{"formula": "gaseous ZrF3(PMe3)", "case": "name: trifluoro(trimethylphosphine)zirconium", "xc": "ωB97M-V//ωB97X-D3(BJ)", "remark": "not checked against measurements; a ground state's spin is unsure", "adiabatic electron affinity [eV]": 0.27}